With hybrid DFT (HSE06), we obtain for Ti on Si's site in β-Si3N4 (P63/m) (in its lowest form at each charge) (remark: the supercell may bias an open shell's anisotropy; a charge isn't stable at this strain; not checked against measurements) a CTL (-1/-2) referenced to the valence band edge, -2% in-plane biaxial strain on (001) of 5.491 eV.